Simulation summary

Q: What does PET-OMAD-S (machine-learned potential) give for LaAu4Zn (F-43m)?
A: The shear modulus (Hill average) is 17.04 GPa, the Young's modulus (Hill average) is 48.62 GPa, the elastic constant C11 is 125.6 GPa, the elastic constant C12 is 102.4 GPa, the elastic constant C44 is 22.02 GPa and the Poisson's ratio (Hill average) is 0.426.

Task: estimate the LDA result for rhombohedral Cd1 Mg3 O4 (R-3m).
Answer: shear modulus (Hill average) 107.0 GPa, Young's modulus (Hill average) 264.2 GPa, elastic constant C11 309.5 GPa, elastic constant C12 88.76 GPa and elastic constant C13 91.15 GPa

Task: estimate the PET-OMat-S (machine-learned potential) result for hexagonal Ag1 Cu1 O4 V2 (P-6m2) (remark: doubtful: it relaxed to a cell whose proportions differ from the given one's by over 8%).
Answer: shear modulus (Hill average) 32.41 GPa, Young's modulus (Hill average) 90.13 GPa, elastic constant C11 166.6 GPa, elastic constant C12 103.6 GPa, elastic constant C13 99.45 GPa and elastic constant C33 351.9 GPa

Q: What does PBEsol give for cubic Al2 O1 Ti6 (Fm-3m)?
A: The shear modulus (Hill average) is 64.05 GPa, the Young's modulus (Hill average) is 167.2 GPa, the elastic constant C11 is 183.3 GPa, the elastic constant C12 is 123.0 GPa, the elastic constant C44 is 105.5 GPa and the Poisson's ratio (Hill average) is 0.305.

Task: estimate the GFN1-xTB (tight binding) result for hexagonal Al3 As2 P1 (P6_3mc).
Answer: shear modulus (Hill average) 31.04 GPa, Young's modulus (Hill average) 80.89 GPa, elastic constant C11 113.8 GPa, elastic constant C12 52.94 GPa, elastic constant C13 36.18 GPa and elastic constant C33 136.9 GPa

Q: What does PET-OMat-S (machine-learned potential) give for orthorhombic Al3 Cu2 Rh1 (Cmmm)?
A: The shear modulus (Hill average) is 50.75 GPa, the Young's modulus (Hill average) is 135.6 GPa, the Poisson's ratio (Hill average) is 0.336, the longitudinal speed of sound in a polycrystal is 5.651 km/s, the transverse speed of sound in a polycrystal is 2.808 km/s and the elastic Debye temperature is 395.3 K.

Q: What does PBEsol give for rhombohedral Mg1 Pb3 S2 Se2 (R-3m)?
A: The shear modulus (Hill average) is 29.28 GPa, the Young's modulus (Hill average) is 75.52 GPa, the elastic constant C11 is 90.10 GPa, the elastic constant C12 is 40.43 GPa, the elastic constant C13 is 46.53 GPa and the elastic constant C33 is 92.21 GPa.

Q: What does PET-OMat-S (machine-learned potential) give for Sr4Ag (Pm-3m)?
A: The shear modulus (Hill average) is 9.10 GPa, the Young's modulus (Hill average) is 23.00 GPa, the elastic constant C11 is 29.68 GPa, the elastic constant C12 is 9.45 GPa, the elastic constant C44 is 8.49 GPa and the Poisson's ratio (Hill average) is 0.263.

Task: estimate the PET-OMat-S (machine-learned potential) result for monoclinic Be2 Bi3 P1 Si2 (C2).
Answer: shear modulus (Hill average) 33.82 GPa, Young's modulus (Hill average) 84.20 GPa, Poisson's ratio (Hill average) 0.245, longitudinal speed of sound in a polycrystal 4.034 km/s, transverse speed of sound in a polycrystal 2.345 km/s and elastic Debye temperature 265.9 K

Task: estimate the CHGNet 0.3.0 (machine-learned potential) result for CdVAlO4 (Imma).
Answer: shear modulus (Hill average) 36.32 GPa, Young's modulus (Hill average) 100.2 GPa, highest zone-centre vibration of the computed cell 649.8 cm⁻¹, Poisson's ratio (Hill average) 0.380, longitudinal speed of sound in a polycrystal 6.015 km/s and transverse speed of sound in a polycrystal 2.646 km/s

Task: estimate the SevenNet-0+D3(BJ) (machine-learned potential) result for Pb4O2F2IBr (Cmm2).
Answer: shear modulus (Hill average) 14.99 GPa, Young's modulus (Hill average) 38.90 GPa, highest zone-centre vibration of the computed cell 413.1 cm⁻¹, energy of mixing from Pb2OFI and Pb2OFBr in the Cmme structure 3.249 meV/atom, Poisson's ratio (Hill average) 0.297 and longitudinal speed of sound in a polycrystal 2.533 km/s

Task: estimate the MACE-MPA-0 (machine-learned potential) result for tetragonal Ba5 Bi2 O1 Se1 (P4/mmm).
Answer: shear modulus (Hill average) 17.32 GPa, Young's modulus (Hill average) 43.51 GPa, elastic constant C11 56.45 GPa, elastic constant C12 17.73 GPa, elastic constant C13 16.02 GPa and elastic constant C33 55.18 GPa

Task: estimate the PBEsol result for rhombohedral As2 Ga4 P1 Sb1 (R3m).
Answer: shear modulus (Hill average) 37.19 GPa, Young's modulus (Hill average) 93.92 GPa, elastic constant C11 119.0 GPa, elastic constant C12 44.71 GPa, elastic constant C13 32.81 GPa and elastic constant C33 134.7 GPa

Task: estimate the PET-OMat-S (machine-learned potential) result for cubic Ag1 Ca1 Ga1 La1 (F-43m).
Answer: shear modulus (Hill average) 21.58 GPa, Young's modulus (Hill average) 56.00 GPa, elastic constant C11 65.37 GPa, elastic constant C12 36.34 GPa, elastic constant C44 28.16 GPa and Poisson's ratio (Hill average) 0.297

Q: What does PET-OMAD-S (machine-learned potential) give for orthorhombic Al1 As1 In3 Sb3 (Pmm2)?
A: The shear modulus (Hill average) is 21.08 GPa, the Young's modulus (Hill average) is 54.73 GPa, the Poisson's ratio (Hill average) is 0.298, the Vickers hardness (empirical estimate) is 3.183 GPa, the longitudinal speed of sound in a polycrystal is 3.691 km/s and the transverse speed of sound in a polycrystal is 1.979 km/s.

Task: estimate the PBEsol result for rhombohedral Si11 Sn3 (R3m).
Answer: shear modulus (Hill average) 44.08 GPa, Young's modulus (Hill average) 110.8 GPa, elastic constant C11 135.6 GPa, elastic constant C12 49.22 GPa, elastic constant C13 38.37 GPa and elastic constant C33 159.6 GPa

Task: estimate the MACE-MPA-0 (machine-learned potential) result for rhombohedral Cu5 W1 (R32).
Answer: shear modulus (Hill average) 53.58 GPa, Young's modulus (Hill average) 146.5 GPa, elastic constant C11 281.6 GPa, elastic constant C12 174.7 GPa, elastic constant C13 120.4 GPa and elastic constant C33 269.7 GPa

Q: What does PET-OMAD-S (machine-learned potential) give for In4AlP5 (R3m)?
A: The shear modulus (Hill average) is 32.55 GPa, the Young's modulus (Hill average) is 84.32 GPa, the elastic constant C11 is 118.2 GPa, the elastic constant C12 is 46.38 GPa, the elastic constant C13 is 39.93 GPa and the elastic constant C33 is 128.4 GPa.

Task: estimate the PET-OMat-S+D3(BJ) (machine-learned potential) result for monoclinic Ag1 Se2 Y1 (P2/m).
Answer: shear modulus (Hill average) 15.08 GPa, Young's modulus (Hill average) 41.20 GPa, Poisson's ratio (Hill average) 0.366, longitudinal speed of sound in a polycrystal 3.505 km/s, transverse speed of sound in a polycrystal 1.610 km/s and elastic Debye temperature 183.9 K

Q: What does rev-vdW-DF2 give for hexagonal Au1 Ba2 P2 Pd1 (P-6m2)?
A: The shear modulus (Hill average) is 35.59 GPa, the Young's modulus (Hill average) is 90.53 GPa, the elastic constant C11 is 127.0 GPa, the elastic constant C12 is 54.99 GPa, the elastic constant C13 is 33.95 GPa and the elastic constant C33 is 102.8 GPa.

Q: What does PET-OMat-S (machine-learned potential) give for orthorhombic C4 Mo1 Ti2 Zr1 (Pmmm)?
A: The shear modulus (Hill average) is 165.7 GPa, the Young's modulus (Hill average) is 410.2 GPa, the Poisson's ratio (Hill average) is 0.238, the longitudinal speed of sound in a polycrystal is 8.751 km/s, the transverse speed of sound in a polycrystal is 5.131 km/s and the elastic Debye temperature is 763.4 K.

Q: What does SevenNet-0 (machine-learned potential) give for tetragonal Cu1 La1 Y2 (P4/mmm)?
A: The shear modulus (Hill average) is 10.73 GPa, the Young's modulus (Hill average) is 29.92 GPa, the elastic constant C11 is 70.51 GPa, the elastic constant C12 is 35.20 GPa, the elastic constant C13 is 38.17 GPa and the elastic constant C33 is 60.34 GPa.

Q: What does PET-OMAD-S (machine-learned potential) give for cubic Cu1 W3 (Pm-3n)?
A: The shear modulus (Hill average) is 93.86 GPa, the Young's modulus (Hill average) is 251.1 GPa, the elastic constant C11 is 483.4 GPa, the elastic constant C12 is 145.3 GPa, the elastic constant C44 is 61.92 GPa and the Poisson's ratio (Hill average) is 0.338.

Q: What does PET-OMAD-S (machine-learned potential) give for monoclinic Cl1 Mg1 S2 Sb1 (C2/m)?
A: The shear modulus (Hill average) is 23.63 GPa, the Young's modulus (Hill average) is 58.15 GPa, the highest zone-centre vibration of the computed cell is 349.4 cm⁻¹, the Poisson's ratio (Hill average) is 0.230, the longitudinal speed of sound in a polycrystal is 4.252 km/s and the transverse speed of sound in a polycrystal is 2.516 km/s.